{"formula": "beryllium diphosphide (BeP2)", "sg": "#14", "case": "ε_biax = +0.5% in the (010) plane", "xc": "GLLB-SC", "calculated Eg^dir [eV]": 1.815}
{"formula": "ScSiSe3", "sg": "R-3", "case": "+4.5% biaxial strain in the (0001) plane, other dimensions held", "xc": "GLLB-SC", "calculated Eg^dir [eV]": 2.750}
{"formula": "Cd5Mg3S7Te", "sg": "Cm", "xc": "hybrid DFT (HSE06)", "calculated Eg^dir [eV]": 2.379, "median energy of optical transitions [eV]": 7.109}
{"formula": "ordered Sr0.5Ca0.5Mg2O3", "sg": "#12", "case": "+1.5% (001) biaxial strain, out-of-plane dimension fixed", "xc": "DFT (r2SCAN)", "calculated Eg^dir [eV]": 3.934}
{"formula": "Sc2S3", "sg": "Fddd", "case": "+0.8% uniaxial strain along [001]", "lab value": "unstrained Sc2S3 (Fddd): band gap = 2.8 eV", "xc": "hybrid DFT (HSE06)", "calculated Eg^dir [eV]": 2.025, "hole effective mass (harmonic mean over directions) [m₀]": 0.535, "energy relative to the unstrained structure [meV per atom]": 0.467, "uniaxial stress (+ tensile, − compressive) [GPa]": 0.875}
{"formula": "ZnInPTe", "sg": "#160", "xc": "DFT (r2SCAN)", "calculated Eg^dir [eV]": 0.928}
{"formula": "tetragonal scheelite lutetium niobate", "case": "+2.4% (001) biaxial strain, out-of-plane dimension fixed", "xc": "hybrid DFT (HSE06)", "calculated Eg^dir [eV]": 5.520, "average in-plane stress (tensile positive) [GPa]": 8.449}
{"formula": "SrTa4O11", "sg": "#182", "case": "[1-100] axis strained uniaxially by +2%", "xc": "BEEF-vdW", "calculated Eg^dir [eV]": 3.807}